With TASK on r2SCAN+rVV10 geometries, we obtain for a shorted capacitor of wurtzite Al0.86Sc0.14N (0001) between Ir(111) electrodes (8 cation planes thick, ordered alloy with zigzag chains of the rarer cation, fcc Ir strained to fit the film, abrupt single-domain model) (remark: the same calculation in HSE06 missed its lab check) a φ_Bn at the interface where P points from the electrode into the film of 2.68 eV, an n-type SBH (polarization into the interface) of 2.98 eV, a Φ_p (P pointing away from the interface) of 1.88 eV and a p-type SBH (polarization into the interface) of 1.58 eV. With TASK on r2SCAN+rVV10 geometries, we obtain for a short-circuited TiN(111)/ZrO2(001)/TiN(111) capacitor with a polar Pca2_1 film and Ti-terminated electrodes (8 cation planes thick, rock-salt TiN strained to fit the film, abrupt single-domain model, polarization counted from cubic fluorite, with 1/2 O added and 1/2 H added for each outermost cation at its top interface, polarized away from the top interface) (remark: the same calculation in HSE06 missed its lab check; a band edge is near the Fermi level in r2SCAN+rVV10, so carriers may spill into the film; electrons in the film probably pin an interface's barrier) a φ_Bn at the interface where P points from the electrode into the film of 0.96 eV, an n-type SBH (polarization into the interface) of 0.13 eV, a Φ_p (P pointing away from the interface) of 4.17 eV and a p-type SBH (polarization into the interface) of 5.00 eV. Calculations on ferroelectric t-BaTiO3(001) (P4mm) between (001)-oriented aluminum plates with no voltage across them (17 cation planes thick, ending in BaO, fcc Al strained to fit the film, started as one domain, polarity named as it started) with PBEsol with a finer k-mesh on r2SCAN+rVV10 geometries (remark: the same calculation in HSE06 missed its lab check; the film split into two opposed domains, so its polarization and field are only means; an electrode reconstructed; sensitive to spin; carriers spilled into the film in r2SCAN+rVV10, so barriers and fields reflect a pinned band edge, not the interface; rough, as the potential in the film isn't linear) yield a φ_Bn at the interface where P points from the electrode into the film of -0.37 eV, an n-type SBH (polarization into the interface) of -0.41 eV, a Φ_p (P pointing away from the interface) of 2.15 eV and a p-type SBH (polarization into the interface) of 2.19 eV. Calculations on a shorted capacitor of polar (Pca21) Hf0.5Zr0.5O2 (001) between W(110) electrodes (8 cation planes thick, ordered alloy, bcc W strained to fit the film, abrupt single-domain model, polarization counted from cubic fluorite, with Sc in place of all the outermost cations and 1/2 O removed for each outermost cation at its top interface, polarized toward the top interface) with LDA on r2SCAN+rVV10 geometries (remark: the same calculation in HSE06 missed its lab check; the film became distorted at an interface) yield a φ_Bn at the interface where P points from the electrode into the film of 1.11 eV, an n-type SBH (polarization into the interface) of 0.59 eV, a Φ_p (P pointing away from the interface) of 2.86 eV and a p-type SBH (polarization into the interface) of 3.39 eV.